Computed values

With DFT (LDA), we obtain for the rhombohedral PbSnSSe (11-20) surface [No. 160] (d_slab = 6.4 Å) (remark: doubtful: it includes the strain energy of another functional's geometry) a specific surface energy of 0.51 J m⁻².
With PET-OMat-S (machine-learned potential), we obtain for the (100) surface of Mn2CuSn [Ama2] (8.6 Å film) a specific surface energy of 1.01 J m⁻².
With DFT-PBEsol, we obtain for the tetragonal LaMn2Ge2 (101) surface [No. 139] (d_slab = 3.8 Å) a specific surface energy of 1.69 J m⁻².
Calculations on the L10 CoNi (110) surface (d_slab = 10.3 Å) with PET-OMat-S (machine-learned potential) yield a specific surface energy of 2.50 J m⁻².
Calculations on the Heusler LiAg2In (110) surface (d_slab = 9.4 Å) with DFT-PBE yield a specific surface energy of 0.66 J m⁻².
With PET-OMat-S (machine-learned potential), we obtain for the trigonal strontium digermanide (11-20) surface (d_slab = 6.3 Å) a specific surface energy of 0.60 J m⁻².
Calculations on the (001) surface of ZrTi2N3 [Immm] (18.6 Å film) with DFT-PBE yield a specific surface energy of 2.72 J m⁻².
Calculations on the monoclinic Zn2SO (010) surface [No. 8] (d_slab = 5.2 Å) with DFT-PBE (remark: doubtful: it includes the strain energy of another functional's geometry) yield a specific surface energy of 0.50 J m⁻².
With DFT-PBEsol, we obtain for the (101) face of tetragonal InTe (indium monotelluride) [No. 140] (d_slab = 8.1 Å) a specific surface energy of 0.43 J m⁻².
Calculations on the (10-10) surface of NbMn [R-3m] (3.4 Å film) with MACE-MPA-0 (machine-learned potential) yield a specific surface energy of 1.70 J m⁻².
Calculations on the anatase hafnia (100) surface (d_slab = 6.0 Å) with DFT-PBE yield a specific surface energy of 1.03 J m⁻².
Calculations on the (100) face of orthorhombic PtGe2 (platinum digermanide) [No. 58] (d_slab = 14.6 Å) with BLYP (remark: doubtful: it includes the strain energy of another functional's geometry) yield a specific surface energy of 0.89 J m⁻².